DFT results

GGA-PBEsol run on orthorhombic MoIrCu2Al2 (Fmm2) finished: formation energy = -0.13 eV per atom
SevenNet-0 (machine-learned potential) run on tetragonal V4Co4Zn3Cu (I4mm) finished: formation energy = -0.12 eV per atom
r²SCAN+SOC run on tetragonal Be2CdTe3 (I4/mmm) (remark: doubtful: it includes the strain energy of another functional's geometry) finished: formation energy = 0.04 eV per atom
MS2 run on trigonal KOsAlH6 (P312) (remark: doubtful: it includes the strain energy of another functional's geometry) finished: formation energy = -0.23 eV per atom
SevenNet-l3i5 (machine-learned potential) run on Pt2NiSn (P4/mmm) finished: formation energy = -0.39 eV per atom
HSE run on trigonal GaB2P2Sb (P3m1) (remark: doubtful: it includes the strain energy of another functional's geometry) finished: formation energy = -0.01 eV per atom
r²SCAN+rVV10 run on tetragonal MgRePd6 (I4mm) (remark: doubtful: it includes the strain energy of another functional's geometry) finished: formation energy = -0.14 eV per atom
WC run on triclinic CuAsN2 (P1) (remark: doubtful: it includes the strain energy of another functional's geometry) finished: formation energy = 0.49 eV per atom
SevenNet-0 (machine-learned potential) run on tetragonal MoAl8 (I4/mmm) (remark: doubtful: it relaxed to a cell whose proportions differ from the given one's by over 8%) finished: formation energy = -0.19 eV per atom
PET-OMAD-S (machine-learned potential) run on cubic IrPt (Pm-3m) finished: formation energy = 0.41 eV per atom
GGA-PBEsol run on orthorhombic Cs2Rh2NiS4 (Cmcm) finished: formation energy = -0.75 eV per atom
GGA-PBEsol run on tetragonal Ni9AlSn2 (I4/mmm), I4/mmm order with 56% unlike pairs finished: formation energy = -0.29 eV per atom
PET-OMat-S (machine-learned potential) run on orthorhombic Cs2SnBrCl3I2 (Aem2) finished: formation energy = -1.43 eV per atom
rSCAN run on orthorhombic Lu3AlO6 (Cmc21) (remark: doubtful: it includes the strain energy of another functional's geometry) finished: formation energy = -3.77 eV per atom
HSE run on MnFe2Pt9 (P4/mmm) (remark: not the ground state) finished: formation energy = -0.52 eV per atom
optPBE-vdW run on tetragonal Nb2MnAu9 (P4/mmm) (remark: doubtful) finished: formation energy = 0.13 eV per atom